compound & case & functional & remark & initial-state O 1s binding-energy shift (relative to its element's mean in the defect-free film) [eV] & initial-state O 1s binding-energy shift (relative to the same atom without the defect) [eV] \\
\hline
amorphous In-Zn oxide (In:Zn = 1:3) & O atom (neighbours Zn at 1.92 Å (which has 4 O), Zn at 1.93 Å (4 O), Zn at 1.96 Å (3 O), Zn at 1.97 Å (4 O); 2.51 Å from the defect) at an O vacancy holding two H (charge 0; as two H on metals; the missing O was bonded to 1 In and 3 Zn; nearest metals In at 2.0 Å, Zn at 2.1 Å, Zn at 2.1 Å, Zn at 2.3 Å and In at 3.3 Å) & r2SCAN meta-GGA & not checked against measurements; a learned potential made the glass; with the core hole its sign may differ & -0.50 & -0.68 \\
In-Ga-Zn oxide (amorphous, 1:1:2 metal atomic ratio) & O atom (bonded to 1 Ga and 3 Zn; 3.04 Å from the defect) at interstitial H (charge +1; as a hydroxyl; nearest metals Ga at 2.5 Å, Zn at 2.6 Å, Ga at 2.7 Å, In at 2.7 Å and In at 2.8 Å) & r2SCAN meta-GGA & not checked against measurements; a learned potential made the glass; includes a lasting rearrangement of the glass; without the cell's charged background, about 0.2 eV higher per unit of positive charge; with the core hole its sign may differ & 0.76 & 0.22 \\
In-Ga-O in the amorphous phase (In:Ga at. ratio 2:1) & O atom (bonded to 2 In and 1 Ga; to 3 In and 1 Ga without the defect; 3.68 Å from the defect) at an O vacancy holding two H (charge +2; as one H on metal and a hydroxyl; the missing O was bonded to 2 In and 1 Ga; nearest metals Ga at 1.9 Å, In at 2.2 Å, In at 2.2 Å, In at 3.4 Å and In at 3.7 Å) & r2SCAN meta-GGA & not checked against measurements; a learned potential made the glass; without the cell's charged background, about 0.2 eV higher per unit of positive charge; with the core hole its sign may differ & 0.07 & 0.04 \\
Ga₂O₃ in the amorphous phase & O atom (bonded to 3 Ga; 2.51 Å from the defect) at interstitial H (charge -1; as H on metal; nearest metals Ga at 1.6 Å, Ga at 1.8 Å, Ga at 2.8 Å, Ga at 2.9 Å and Ga at 3.0 Å) & r2SCAN meta-GGA & not checked against measurements; a learned potential made the glass; usually not the lowest form at this charge; without the cell's charged background, about 0.2 eV higher per unit of positive charge; with the core hole its sign may differ & 0.63 & 0.17 \\
Ga-Zn-O in the amorphous phase (Ga:Zn at. ratio 2:1) & O atom (bonded to 2 Ga and 1 Zn; 2.58 Å from the defect) at an O vacancy with one H 2.6 Å away (charge -1; as H on metal; the missing O was bonded to 3 Ga; the metals nearest to the vacant site are Ga at 1.4 Å, Ga at 1.6 Å, Ga at 2.2 Å, Ga at 3.4 Å and Zn at 3.4 Å) & r2SCAN meta-GGA & not checked against measurements; a learned potential made the glass; metals trap two of the electrons; without the cell's charged background, about 0.2 eV higher per unit of positive charge; with the core hole its sign may differ & -0.22 & -0.92 \\
In-Zn-O in the amorphous phase (In:Zn at. ratio 1:5) & O atom (bonded to 2 In and 2 Zn; 3.13 Å from the defect) at an O vacancy holding one H (charge +1; as H on metal; the missing O was bonded to 2 In and 1 Zn; nearest metals Zn at 2.0 Å, In at 2.1 Å, In at 2.5 Å, Zn at 2.8 Å and Zn at 3.2 Å) & r2SCAN meta-GGA & not checked against measurements; a learned potential made the glass; without the cell's charged background, about 0.2 eV higher per unit of positive charge; with the core hole its sign may differ & 0.18 & 0.05 \\
In-Ga-Zn oxide (amorphous, 1:3:2 metal atomic ratio) & O atom (bonded to 1 Ga and 2 Zn; 3.14 Å from the defect) at an O vacancy holding one H (charge +1; as H on metal; the missing O was bonded to 2 Ga and 1 Zn; nearest metals Ga at 1.8 Å, Zn at 2.0 Å, Ga at 2.8 Å, Zn at 3.3 Å and Ga at 3.5 Å) & r2SCAN meta-GGA & not checked against measurements; a learned potential made the glass; includes a lasting rearrangement of the glass; without the cell's charged background, about 0.2 eV higher per unit of positive charge; with the core hole its sign may differ & -0.48 & -0.10 \\
amorphous Ga-Zn oxide (Ga:Zn = 1:1) & O atom (bonded to 2 Ga; to 2 Ga and 1 Zn without the defect; 2.90 Å from the defect) at interstitial H (charge -1; as H on metal; nearest metals Zn at 1.7 Å, Zn at 1.7 Å, Zn at 3.2 Å, Ga at 3.3 Å and Ga at 3.3 Å) & r2SCAN meta-GGA & not checked against measurements; a learned potential made the glass; usually not the lowest form at this charge; without the cell's charged background, about 0.2 eV higher per unit of positive charge; with the core hole its sign may differ & -0.60 & -0.72 \\
In-Ga-Zn oxide (amorphous, 1:4:1 metal atomic ratio) & O atom (bonded to 1 In and 2 Ga; 2.97 Å from the defect) at an O vacancy (charge 0; the missing O was bonded to 3 Ga; nearest metals Ga at 1.5 Å, Ga at 1.7 Å, Ga at 2.5 Å, Ga at 3.3 Å and Ga at 3.5 Å) & r2SCAN meta-GGA & not checked against measurements; a learned potential made the glass; with the core hole its sign may differ & -0.37 & 0.04 \\
In-Ga-Zn oxide (amorphous, 5:1:6 metal atomic ratio) & O atom (bonded to 2 In and 2 Zn; 2.97 Å from the defect) at interstitial H (charge -1; as H on metal; nearest metals Zn at 1.6 Å, Zn at 1.9 Å, In at 2.0 Å, Zn at 2.2 Å and In at 3.4 Å) & r2SCAN meta-GGA & not checked against measurements; a learned potential made the glass; usually not the lowest form at this charge; without the cell's charged background, about 0.2 eV higher per unit of positive charge; with the core hole its sign may differ & -0.17 & -0.02 \\
In-Ga-Zn oxide (amorphous, 2:3:1 metal atomic ratio) & O atom (bonded to 1 In and 2 Ga; 2.79 Å from the defect) at an O vacancy (charge 0; the missing O was bonded to 2 In and 2 Ga; nearest metals Ga at 1.7 Å, In at 1.9 Å, Ga at 2.6 Å, In at 2.7 Å and Ga at 3.6 Å) & r2SCAN meta-GGA & not checked against measurements; a learned potential made the glass; with the core hole its sign may differ & 0.38 & 0.05 \\
amorphous In-Zn oxide (In:Zn = 1:1) & O atom (bonded to 1 In and 2 Zn; 3.93 Å from the defect) at an O vacancy (charge 0; the missing O was bonded to 1 In and 2 Zn; nearest metals Zn at 1.4 Å, Zn at 1.7 Å, In at 1.9 Å, Zn at 3.4 Å and Zn at 3.5 Å) & r2SCAN meta-GGA & not checked against measurements; a learned potential made the glass; with the core hole its sign may differ & -0.15 & -0.01 \\
In₂O₃ in the amorphous phase & O atom (neighbours In at 2.13 Å (which has 6 O), In at 2.17 Å (6 O), In at 2.21 Å (5 O), In at 2.31 Å (6 O); 2.37 Å from the defect) at an O vacancy holding one H (charge +1; as H on metal; the missing O was bonded to 4 In; nearest metals In at 2.0 Å, In at 2.4 Å, In at 2.5 Å, In at 2.6 Å and In at 3.4 Å) & r2SCAN meta-GGA & not checked against measurements; a learned potential made the glass; without the cell's charged background, about 0.2 eV higher per unit of positive charge; with the core hole its sign may differ & 0.19 & 0.47 \\
In-Ga-O in the amorphous phase (In:Ga at. ratio 1:5) & O atom (bonded to 1 In and 2 Ga; 2.85 Å from the defect) at an O vacancy holding one H (charge -1; as H on metal; the missing O was bonded to 1 In and 2 Ga; nearest metals In at 1.9 Å, Ga at 2.0 Å, Ga at 2.8 Å, Ga at 3.5 Å and Ga at 3.6 Å) & r2SCAN meta-GGA & not checked against measurements; a learned potential made the glass; it may ionize in a larger cell; metals trap two of the electrons, and in HSE06 such forms are almost never as stable as charge +1; without the cell's charged background, about 0.2 eV higher per unit of positive charge; with the core hole its sign may differ & -0.28 & -0.19 \\
InGaZnO₄ in the amorphous phase & O atom (bonded to 2 In and 1 Zn; 2.90 Å from the defect) at an O vacancy holding one H (charge -1; as H on metal; the missing O was bonded to 3 In; nearest metals In at 1.7 Å, In at 1.8 Å, In at 2.2 Å, Zn at 3.1 Å and In at 3.2 Å) & r2SCAN meta-GGA & not checked against measurements; a learned potential made the glass; it may ionize in a larger cell; metals trap two of the electrons, and in HSE06 such forms are almost never as stable as charge +1; without the cell's charged background, about 0.2 eV higher per unit of positive charge; with the core hole its sign may differ & -0.80 & -0.30 \\
In-Ga-Zn oxide (amorphous, 1:2:1 metal atomic ratio) & O atom (bonded to 1 In and 2 Ga; to 1 In, 2 Ga and 1 Zn without the defect; 2.68 Å from the defect) at an O vacancy (charge 0; the missing O was bonded to 2 In, 1 Ga and 1 Zn; nearest metals Zn at 1.7 Å, In at 2.1 Å, In at 2.1 Å, Ga at 2.5 Å and In at 3.3 Å) & r2SCAN meta-GGA & not checked against measurements; a learned potential made the glass; with the core hole its sign may differ & 0.65 & 0.04 \\
Ga-Zn-O in the amorphous phase (Ga:Zn at. ratio 1:2) & O atom (bonded to 1 Ga and 2 Zn; 2.54 Å from the defect) at an O vacancy (charge +2; the missing O was bonded to 1 Ga and 3 Zn; nearest metals Ga at 1.8 Å, Zn at 2.2 Å, Zn at 2.3 Å, Zn at 2.3 Å and Zn at 3.1 Å) & r2SCAN meta-GGA & not checked against measurements; a learned potential made the glass; without the cell's charged background, about 0.2 eV higher per unit of positive charge; with the core hole its sign may differ & -0.61 & 0.32 \\
In-Ga-Zn oxide (amorphous, 3:1:1 metal atomic ratio) & O atom (bonded to 2 In and 1 Ga; 2.75 Å from the defect) at an O vacancy with one H 3.6 Å away (charge -1; as H on metal; the missing O was bonded to 3 In; the metals nearest to the vacant site are Ga at 1.7 Å, In at 1.7 Å, In at 2.3 Å, In at 3.1 Å and In at 3.1 Å) & r2SCAN meta-GGA & not checked against measurements; a learned potential made the glass; it may ionize in a larger cell; metals trap two of the electrons, and in HSE06 such forms are almost never as stable as charge +1; without the cell's charged background, about 0.2 eV higher per unit of positive charge; with the core hole its sign may differ & -0.05 & -0.02 \\
amorphous In-Ga-Zn oxide (In:Ga:Zn = 2:1:2) & O atom (bonded to 2 In and 2 Zn; 3.12 Å from the defect) at interstitial H (charge -1; as a hydroxyl; nearest metals Zn at 2.4 Å, Zn at 2.5 Å, In at 2.7 Å, In at 2.9 Å and In at 3.0 Å) & r2SCAN meta-GGA & not checked against measurements; a learned potential made the glass; it may ionize in a larger cell; metals trap two of the electrons, and in HSE06 such forms are almost never as stable as charge +1; includes a lasting rearrangement of the glass; without the cell's charged background, about 0.2 eV higher per unit of positive charge; with the core hole its sign may differ & -0.19 & 0.19 \\
In-Ga-O in the amorphous phase (In:Ga at. ratio 1:1) & O atom (bonded to 3 In and 1 Ga; 2.92 Å from the defect) at interstitial H (charge -1; as H on metal; nearest metals Ga at 1.8 Å, In at 2.1 Å, In at 2.3 Å, In at 3.0 Å and Ga at 3.3 Å) & r2SCAN meta-GGA & not checked against measurements; a learned potential made the glass; usually not the lowest form at this charge; without the cell's charged background, about 0.2 eV higher per unit of positive charge; with the core hole its sign may differ & -0.10 & 0.15 \\
In-Ga-O in the amorphous phase (In:Ga at. ratio 1:2) & O atom (neighbours Ga at 1.87 Å (which has 5 O), In at 2.15 Å (6 O), Ga at 2.17 Å (5 O), In at 2.23 Å (5 O); 2.48 Å from the defect) at interstitial H (charge -1; as H on metal; nearest metals In at 1.8 Å, In at 2.0 Å, Ga at 2.7 Å, Ga at 2.9 Å and Ga at 3.0 Å) & r2SCAN meta-GGA & not checked against measurements; a learned potential made the glass; usually not the lowest form at this charge; without the cell's charged background, about 0.2 eV higher per unit of positive charge; with the core hole its sign may differ & -0.76 & -0.62 \\
amorphous In-Ga-Zn oxide (In:Ga:Zn = 3:2:1) & O atom (bonded to 2 In and 1 Zn; 3.70 Å from the defect) at interstitial H (charge -1; as H on metal; nearest metals Zn at 1.7 Å, In at 2.0 Å, Ga at 3.0 Å, In at 3.3 Å and Zn at 3.4 Å) & r2SCAN meta-GGA & not checked against measurements; a learned potential made the glass; usually not the lowest form at this charge; includes a lasting rearrangement of the glass; without the cell's charged background, about 0.2 eV higher per unit of positive charge; with the core hole its sign may differ & -0.62 & 0.08 \\
Ga-Zn-O in the amorphous phase (Ga:Zn at. ratio 1:5) & O atom (bonded to 1 Ga and 3 Zn; 2.83 Å from the defect) at an O vacancy holding two H (charge 0; as two H on metals; the missing O was bonded to 2 Ga and 1 Zn; nearest metals Ga at 1.8 Å, Zn at 2.0 Å, Ga at 2.8 Å, Zn at 3.2 Å and Zn at 3.3 Å) & r2SCAN meta-GGA & not checked against measurements; a learned potential made the glass; includes a lasting rearrangement of the glass; with the core hole its sign may differ & 0.66 & 0.06 \\
In-Ga-O in the amorphous phase (In:Ga at. ratio 3:1) & O atom (bonded to 4 In; 3.97 Å from the defect) at interstitial H (charge -1; as H on metal; nearest metals In at 1.8 Å, In at 2.1 Å, In at 2.3 Å, In at 2.8 Å and In at 3.5 Å) & r2SCAN meta-GGA & not checked against measurements; a learned potential made the glass; usually not the lowest form at this charge; without the cell's charged background, about 0.2 eV higher per unit of positive charge; with the core hole its sign may differ & 0.51 & 0.05 \\